Calculated properties

PBE run on Na5MgSiAs (P-6m2) finished: mass density = 2.05 g/cc, energy above the convex hull of competing phases = 26 meV atom⁻¹, cohesive energy per atom = 2.02 eV per atom, Fermi-level density of states = 0.00 per eV per atom
PBE run on ZrW8Al (R3m, #160) finished: mass density = 15.97 g/cc, energy above the convex hull of competing phases = 125 meV atom⁻¹, cohesive energy per atom = 7.66 eV per atom, Fermi-level density of states = 0.48 per eV per atom
PBEsol run on BiNi5Te3 (Fm-3m, #225) finished: mass density = 8.32 g/cc, Fermi-level density of states = 0.90 per eV per atom
r2SCAN run on Mg4MnO5 (I4/m, #87) finished: mass density = 4.00 g/cc, energy above the convex hull of competing phases = 24 meV atom⁻¹, cohesive energy per atom = 5.16 eV per atom
PBE run on GdRh (Pm-3m) finished: mass density = 10.41 g/cc, cohesive energy per atom = 5.47 eV per atom, Fermi-level density of states = 0.57 per eV per atom
r2SCAN+rVV10 run on NiCrO3 (R-3, #148) finished: mass density = 5.66 g/cc, energy above the convex hull of competing phases = 23 meV atom⁻¹, cohesive energy per atom = 5.25 eV per atom, Fermi-level density of states = 0.21 per eV per atom
r2SCAN+rVV10 run on Mn7Cu2Bi8 (P-3m1, #164) finished: mass density = 9.34 g/cc, cohesive energy per atom = 3.10 eV per atom, Fermi-level density of states = 0.298 per eV per atom
r2SCAN run on KCuFe2O4 (P2_1, #4) finished: mass density = 3.73 g/cc, energy above the convex hull of competing phases = 53 meV atom⁻¹, cohesive energy per atom = 4.65 eV per atom
rev-vdW-DF2 run on GeCH3F3 (R3m, #160) finished: mass density = 2.32 g/cc, energy above the convex hull of competing phases = 16 meV atom⁻¹
HSE06 run on thulium(III) sulfide (Tm2S3) (Pnma, #62) finished: mass density = 7.02 g/cc, energy above the convex hull of competing phases = 39 meV atom⁻¹ [measured: density = 6.83 g/cm³ (III, Sb2S3 type, single crystal, directly measured density)]
r2SCAN run on K2Mg4Cd13 (R3m, #160) finished: mass density = 5.95 g/cc, energy above the convex hull of competing phases = 25 meV atom⁻¹, cohesive energy per atom = 1.27 eV per atom, Fermi-level density of states = 0.39 per eV per atom
r2SCAN+rVV10 run on Sn2Ge5Te2I10 (P-3m1) finished: mass density = 5.31 g/cc, energy above the convex hull of competing phases = 27 meV atom⁻¹, cohesive energy per atom = 2.76 eV per atom
PBE run on Ni3P (I-4) finished: mass density = 7.82 g/cc, energy above the convex hull of competing phases = -24 meV atom⁻¹, cohesive energy per atom = 4.89 eV per atom, Fermi-level density of states = 0.58 per eV per atom [measured: density = 7.7 g/cm³ (Fe3P type, 298 K)]
r2SCAN run on magnesium chromate (MgCrO4) (Cmcm, #63) finished: mass density = 3.22 g/cc, cohesive energy per atom = 5.04 eV per atom
r2SCAN+U run on Fe3V3Mo2O18 (P3, #143) finished: mass density = 2.79 g/cc, energy above the convex hull of competing phases = 27 meV atom⁻¹
r2SCAN run on ScRh3B (I4mm), no spin finished: mass density = 8.81 g/cc, cohesive energy per atom = 6.01 eV per atom, Fermi-level density of states = 0.99 per eV per atom
r2SCAN run on RbMnOF (Cc, #9) finished: mass density = 3.98 g/cc, cohesive energy per atom = 4.09 eV per atom
r2SCAN+U run on AgCr2OF5 (P4/mbm, #127) finished: mass density = 4.81 g/cc, energy above the convex hull of competing phases = 97 meV atom⁻¹
PBE run on RhTe6Br3 (R-3c, #167), spin polarisation off finished: mass density = 4.62 g/cc, cohesive energy per atom = 2.76 eV per atom
r2SCAN+U run on CsCr2F5 (P-62m) finished: mass density = 3.96 g/cc, energy above the convex hull of competing phases = 141 meV atom⁻¹
r2SCAN run on MnCo3 (R-3m) finished: mass density = 8.32 g/cc, cohesive energy per atom = 4.42 eV per atom, Fermi-level density of states = 0.571 per eV per atom
r2SCAN+U run on CaMn2PtO6 (Cmmm, #65) finished: mass density = 6.72 g/cc, Fermi-level density of states = 0.177 per eV per atom
r2SCAN+rVV10 run on CsRbCl2 (Pmma, #51) finished: mass density = 3.77 g/cc, energy above the convex hull of competing phases = 7 meV atom⁻¹, cohesive energy per atom = 3.36 eV per atom
PBE run on Li3Sc4Pd3 (P4/mmm) finished: mass density = 4.51 g/cc, energy above the convex hull of competing phases = 59 meV atom⁻¹, cohesive energy per atom = 3.74 eV per atom, Fermi-level density of states = 0.79 per eV per atom